{"formula": "TaNiAl6", "sg": "C2", "xc": "r2SCAN", "formation energy per atom [eV per atom]": -0.3}
{"formula": "BaCu2Si", "sg": "Pmmn", "case": "(010) face, 13.1 Å film", "xc": "vdW-DF-cx", "WF [eV]": 3.3}
{"formula": "WMo2SnS8", "sg": "P-6m2", "case": "neutral vacant S site (site 1 of 4), 48-atom cell, from the pure elements", "xc": "SevenNet-0+D3(BJ) (machine-learned potential)", "defect formation enthalpy ΔHf [eV]": 3.7}
{"formula": "FeCo5Al6", "sg": "Cmmm", "case": "(010) face, 12.0 Å film", "xc": "WC", "WF [eV]": 4.7}
{"formula": "In3NAsSb", "sg": "Imm2", "xc": "r2SCAN", "density of states within about 0.4 eV of the Fermi energy [states/eV per atom]": 0.172}
{"formula": "AlB2-type MgB2", "sg": "P6/mmm", "case": "Cu substituting for Mg, 6.25% Cu", "xc": "r2SCAN", "cell length a [Å]": 3.062, "lattice constant c [Å]": 3.498, "average bond length at the dopant site (12 nearest neighbors) [Å]": 2.479, "volumetric strain based on volume per atom [%]": -0.737}
{"formula": "CdMn2Br6", "case": "Br-site Se in a sheet, 1 in 24", "xc": "HSE06", "VBM depth below vacuum [eV]": 6.8}
{"formula": "Ba2Pd4As3Bi", "sg": "C222", "case": "Pd-site Cu (site 2 of 3), 1 in 12", "xc": "PBEsol", "ΔE_sub [eV]": 0.6}